amorphous Ta54Nb46 oxide | r2SCAN+rVV10 (remark: a learned potential made the glass) | gravimetric density: 5.703 g cm⁻³ | E: 69.654 GPa | avg. CN of cations: 5.571 | average bond distance: 1.957 Å | energy of formation ΔE_f: -2.928 eV per atom
amorphous In66Sn23Al11 oxide | r2SCAN+rVV10 (remark: a learned potential made the glass; this method failed its lab check; its conductivities tend to be low) | thermal conductivity (Allen-Feldman, 300 K): 0.771 W m-1 K-1 | thermal diffusivity (300 K): 0.315 mm²/s
amorphous Hf84Al16 oxide | r2SCAN+rVV10 (remark: a learned potential made the glass; this method failed its lab check; its conductivities tend to be low) | thermal conductivity at 600 K from Allen-Feldman theory: 1.03 W m-1 K-1
57.1HfO2·25Ta2O5·17.9La2O3 glass | r2SCAN+rVV10 (remark: a learned potential made the glass) | c_v (harmonic, 500 K): 0.337 J/g·K | c_v (harmonic, 600 K): 0.348 J/g·K